Calculations on YRh<sub>3</sub>H<sub>6</sub> (space group R32) with DFT (r2SCAN) yield a lowest plasmon energy of 14.83 eV and a spectral width of the hyperbolic regime of 0.00 eV.
Calculations on a nearest-neighbor N<sub>O</sub>–F<sub>O</sub> pair in rhombohedral LaAlO<sub>3</sub> with DFT (r2SCAN) yield an ε(5+/4+) − E<sub>v</sub> of -0.10 eV and an ε(1+/0) − E<sub>v</sub> of 1.18 eV.
With r2SCAN+rVV10, we obtain for Tl3AsS3 (space group R3m) an rms vibrational amplitude of thallium in the c direction at 298 K of 0.218 Å, a Tl RMS displacement ⊥ c at 298 K of 0.164 Å, an rms vibrational amplitude of arsenic in the c direction at 298 K of 0.121 Å, an As RMS displacement ⊥ c at 298 K of 0.138 Å, an rms vibrational amplitude of sulfur in the c direction at 298 K of 0.202 Å and a S RMS displacement ⊥ c at 298 K of 0.138 Å.
Calculations on Sr6ZnOs2O12 (space group C2/m) with DFT (r2SCAN) yield an Os quadrupolar coupling constant C<sub>Q</sub> (absolute value) of 57.0 MHz and a highest Os NQR frequency of 29.0 MHz.
Calculations on the Tl(0001)/1L-GaTe contact with r2SCAN+rVV10 yield a change in vacuum level upon adsorption of the 2D material of 0.347 eV.
Calculations on Mg8RhIr2 (space group Immm) with DFT (r2SCAN) yield a η of the EFG at Rh of 0.57, an iridium electric field gradient (V<sub>zz</sub>) of -9.02 ×10²¹ V/m², a η of the EFG at Ir of 0.76, an Ir quadrupolar coupling constant C<sub>Q</sub> (absolute value) of 178 MHz and a highest Ir NQR frequency of 97.2 MHz.
With r2SCAN+U, we obtain for CaZnFe(AsO<sub>4</sub>)<sub>2</sub>(O<sub>2</sub>) (space group P-1) a hole effective mass m<sub>h</sub>* at 2° from [100] of 0.98 mₑ and a hole effective mass at 14° from the normal to the ac plane of 9.8 mₑ.
With r2SCAN+rVV10, we obtain for Ba<sub>2</sub>Au (space group C2/m) a Ba 5d partial density of states at the Fermi level per eV per Ba atom of 0.88 and an Au 5d partial density of states at the Fermi level per eV per Au atom of 0.026.
With r2SCAN+rVV10, we obtain for LiTlHPO<sub>3</sub> (space group C2) an rms displacement of H along the a axis at 298 K of 0.174 Å, an rms displacement u<sub>rms</sub> of H along [010] at T = 298 K of 0.208 Å, an rms vibrational amplitude of hydrogen in the c direction at 298 K of 0.206 Å, an rms displacement of P along the a axis at 298 K of 0.121 Å, an rms displacement u<sub>rms</sub> of P along [010] at T = 298 K of 0.113 Å and an rms vibrational amplitude of phosphorus in the c direction at 298 K of 0.112 Å.
With r2SCAN+rVV10, we obtain for Au-197 Mossbauer data on AuRb3Te2 (space group R-3c) an electric quadrupole splitting at the gold nucleus of -5.38 mm/s, a gold electric field gradient (V<sub>zz</sub>) of -50.7 ×10²¹ V/m² and a η of the EFG at Au of 0.00.
With DFT (r2SCAN), we obtain for CaAuAl<sub>4</sub> (space group Cmcm) a gold electric field gradient (V<sub>zz</sub>) of 4.38 ×10²¹ V/m² and a η of the EFG at Au of 0.91.
Calculations on KPbFeOF<sub>6</sub> (space group P2<sub>1</sub>/m) with r2SCAN+U yield an absolute local spin moment on Fe including SOC of 4.03 μB and an absolute local spin moment on O including SOC of 0.57 μB.
With DFT (r2SCAN), we obtain for the 193Ir Mössbauer effect in Ba<sub>3</sub>IrO<sub>7</sub> (space group P4/mbm) an electric quadrupole splitting at the iridium nucleus of 3.15 mm/s, an iridium electric field gradient (V<sub>zz</sub>) of 20.3 ×10²¹ V/m² and a η of the EFG at Ir of 0.18.
With DFT (r2SCAN), we obtain for Ti<sub>2</sub>MnCoPt<sub>2</sub>Al<sub>2</sub> (space group P-4m2) a manganese electric field gradient (V<sub>zz</sub>) of 0.79 ×10²¹ V/m².
With DFT (r2SCAN), we obtain for SmIr<sub>3</sub>B<sub>2</sub> (space group P6/mmm) an iridium electric field gradient (V<sub>zz</sub>) of 14.5 ×10²¹ V/m², a η of the EFG at Ir of 0.47, an Ir quadrupolar coupling constant C<sub>Q</sub> (absolute value) of 286 MHz, a highest Ir NQR frequency of 148 MHz and a boron electric field gradient (V<sub>zz</sub>) of -0.26 ×10²¹ V/m².
With r2SCAN + spin-orbit coupling, we obtain for Ti<sub>2</sub>CrGe<sub>2</sub> (space group P4/mbm) a Ti orbital moment for magnetization along the c axis of -0.015 μB, a Cr orbital moment for magnetization along the c axis of -0.014 μB, an orbital magnetic moment of titanium with spins along the a axis of -0.012 μB and an orbital magnetic moment of chromium with spins along the a axis of -0.015 μB.
With DFT (r2SCAN), we obtain for RaFeAsO (space group P4/nmm) an average volume per atom of 23.8 A^3/atom.
Calculations on Cd4TeSe3 (space group R3m) with r2SCAN+rVV10 yield an rms atomic displacement of cadmium per Cartesian direction at 0 K of 0.049 Å, an rms atomic displacement of tellurium per Cartesian direction at 0 K of 0.045 Å and an rms atomic displacement of selenium per Cartesian direction at 0 K of 0.047 Å.
Calculations on Sr2IrIn3 (space group P63/mmc) with DFT (r2SCAN) yield an Ir quadrupolar coupling constant C<sub>Q</sub> (absolute value) of 73.0 MHz and a highest Ir NQR frequency of 36.5 MHz.
With HSE06 + spin-orbit coupling, we obtain for CuAs<sub>3</sub>O<sub>8</sub> (space group C2/m) an intrinsic thermopower at 600 K of -701 μV/K and an intrinsic thermopower at 900 K of -497 μV/K.
With HSE06 + spin-orbit coupling, we obtain for Sr<sub>5</sub>Mo<sub>2</sub>N<sub>7</sub> (space group P-1) a σ/τ (undoped, 900 K) of 1.6e-05 ×10¹⁸ per Ω m s.
Calculations on the 197Au Mössbauer spectrum of Ag2AuNpCl8 (space group P-1) with DFT (r2SCAN) yield an electric quadrupole splitting at the gold nucleus of -1.87 mm/s, a gold electric field gradient (V<sub>zz</sub>) of -17.5 ×10²¹ V/m² and a η of the EFG at Au of 0.20.
Calculations on MgBe<sub>2</sub>S<sub>3</sub> (space group Cc) with DFT (r2SCAN) yield a hole-polaron mass m<sub>pol</sub> of 1.4 mₑ.
Calculations on C on O's site in Bi2Si3O9 (space group P63/m) (site 12i at 0.08 0.66 0.61) with r2SCAN with HSE06 band edges yield an ε(1+/1-) − E<sub>v</sub> of 2.43 eV and an E<sub>c</sub> − ε(1+/1-) of 2.65 eV.